zinc-blende GaP, Zn at an interstitial site (Zn_i), charge +2 by DFT (PBEsol) -> isotropic on-site force constant of Zn 5.6 eV/Å²
4H-SiC, C self-interstitial adjacent to N at an interstitial site (C_i–N_i), 4H polytype, charge +1, on the Si site with 4 C at 1.89 to 1.90 Å and the C site with 4 Si at 1.88 to 1.90 Å by r2SCAN meta-GGA (remark: such values missed their lab check) -> initial-state C 1s core-level shift (CLS) in binding energy vs. pristine bulk, mean over 2 atoms 3.5 Å from the defect centre 0.32 eV, initial-state C 1s core-level shift (CLS) in binding energy vs. pristine bulk, mean over 2 atoms 3.9 Å from the defect centre 0.55 eV
the reaction CH2CH* → C2H2* + H* on Si-terminated TaSi2(10-12) by RPBE//rev-vdW-DF2 (remark: not checked against measurements) -> ΔrE for separately adsorbed species 0.09 eV
rutile TiO2, (001) film at +1% biaxial strain, space group I212121, the ideal rutile cell's axes a ≤ b by DFT (PBEsol) (remark: the same calculation in r2SCAN+rVV10 missed its lab check; its symmetry isn't settled; r2SCAN+rVV10 missed a lab check of how strain shifts anatase's soft mode; undoped rutile TiO2 comes out much too soft) -> soft-mode frequency along the a axis 98 cm^-1, frequency of the b-polarised soft phonon 98 cm^-1, soft-mode frequency (E ∥ c) 93 cm^-1, proportion of the ionic dielectric response along a arising from the soft phonon 0.17, fraction of the b-axis ionic permittivity due to the soft mode 0.17, fractional soft-mode contribution to ε_ion along c 0.98
the reaction CCHCC* → CHC* + C2* on Mo(110) by RPBE//rev-vdW-DF2 (remark: not checked against measurements) -> ΔrE for separately adsorbed species -1.01 eV
gas-phase dissociative electron attachment e⁻ + BCl3(NHMe2) → BCl3⁻ + HNMe2 by PBE0-D3(BJ)//ωB97X-D3(BJ) (remark: not checked against measurements) -> Eth (thermochemical, 0 K) 0.78 eV
wurtzite Zn0.67Mg0.33O doped with Ce (4.17% of cation sites), charge-compensated by cation vacancies (4.17% of cation sites), stress-free, one quasi-random Zn28Mg16Ce2O48 cell by DFT (PBEsol) (remark: not checked against measurements) -> lattice parameter a 3.296 Å, lattice constant c 5.080 Å
Mo⁻ formation from gaseous Mo(O2CH) by electron attachment with loss of neutral O2CH by B2GP-PLYP-D3(BJ)//ωB97X-D3(BJ) (remark: not checked against measurements) -> Eth (thermochemical, 0 K) 3.37 eV
Σ27 (552)[1-10] symmetric tilt grain boundary in fcc Cu by r2SCAN + Landauer transport (remark: this method missed its lab check) -> ASR (area-specific resistance) 0.241 fΩ m², mean probability of electron backscattering at the interface 21.7 %, G/A (Landauer) 0.9003 ×10¹⁵ S/m²
β-Si3N4 in P63/m, B on Si's site next to B on Si's site, charge -1, spin 1/2, about Cs symmetry, nucleus: B with 4 N at 1.56 to 1.73 Å, part of the defect, 1.73 Å from the atom with the most spin by DD-PBE0 on HSE06 geometries -> isotropic ¹¹B hyperfine coupling constant -16.8 MHz, axial part b of the boron-11 hyperfine tensor (where A∥ = a + 2b) 1.85 MHz, nuclear quadrupole coupling constant of ¹¹B 0.82 MHz, Voronoi atomic spin population ρ -0.011 electrons
the gas-phase dissociative ionization e⁻ + NiCl2(PH3) → NiCl(PH3)⁺ + Cl + 2 e⁻ by r2SCAN-D4//ωB97X-D3(BJ) (remark: not checked against measurements; an electronic state is unsure) -> Eth (thermochemical, 0 K) 11.28 eV
amorphous In-Ga-Zn oxide (In:Ga:Zn = 1:3:6), O atom (bonded to 2 Ga and 2 Zn at 1.87 to 2.15 Å), defect-free, quenched sample 2 by r2SCAN with semicore states (remark: such values missed their lab check; a learned potential made the glass) -> nuclear quadrupole coupling constant C_Q of ¹⁷O -2.51 MHz
Al3Ta(110) slab with one Mo atom substituted at the Ta site 1.3 Å below its Al-terminated surface by rev-vdW-DF2 (remark: this method missed its lab check on pure metals) -> substitution energy E_sub (Mo on the Ta site, elemental solid reference states) 0.14 eV, energy of the impurity at this site relative to the same kind of site 4.0 Å deep (negative means more stable here) 0.14 eV
hydroxylated (101) surface of α-cristobalite SiO2, 4.9 OH nm⁻², all single silanols, reaction O-Hf(NEt2)3* → O-Hf(NEt2)(NEtCHMe)* + HNEt2 (hydrogen transfer between ligands; following O-H* + Hf(NEt2)4 → O-Hf(NEt2)3* + HNEt2; the grafted Hf is bonded to one O and one OH of the surface), 1.63 nm² cell by HSE06-D3(BJ)//r2SCAN+rVV10 (remark: not checked against measurements; other bonds change too) -> energy of reaction to the separated products 1.84 eV, ΔE_rxn (adsorbed products, before desorption) 0.76 eV, energy cost of desorbing the gaseous product from the surface 1.08 eV
near-interface V_O at the 4H-SiC(11-20)/SiO2 interface, 0.0 Å into the amorphous SiO2 from interface 1, total charge 0, reaction: Si-Si + H2O → Si-OH + H-Si by r2SCAN meta-GGA (remark: one path at one site in one model; an end point may not be fully relaxed; may include a change elsewhere in the stack; only H's modes are counted; not checked against measurements) -> ZPE correction to the forward barrier (H) -0.181 eV, ΔE_ZPE‡ (forward, D) -0.128 eV, zero-point energy correction to the reverse barrier for hydrogen -0.105 eV, zero-point vibrational energy correction to the reverse activation barrier, deuterium isotope -0.074 eV, ΔZPE of reaction for H -0.076 eV, zero-point vibrational energy (ZPVE) correction to the energy of reaction, deuterium case -0.054 eV
polar orthorhombic (Pca21) HfO2 with Gd on 6.25% of the cation sites and compensating vacancies on 1.56% of the O sites, (001) film at +2% biaxial strain, one quasi-random Hf30Gd2O63 cell by DFT (PBEsol) (remark: not checked against measurements; 4f levels left out) -> calculated bandgap (counting any defect levels) 3.41 eV